Computed values

Calculations on the (001) surface of Ce4H(NH2)3N4 in Pm with r2SCAN+rVV10 yield a surface energy σ of 0.32 J m⁻².

With r2SCAN meta-GGA, we obtain for B1 O3 Sn1 in R3̄ a hydrogenic donor binding energy of 26.47 meV, a hydrogenic donor radius of 13.3 Å and an ε_static (point-charge screening) of 20.4.